Q: What does r2SCAN give for a Sc atom occupying a Zr lattice site (site 2 of 2) in Hf4Zr3N8 in C2/m, No. 12 (1/6 substitution)?
A: The density of states within about 0.4 eV of the Fermi level is 0.191 states/eV per atom.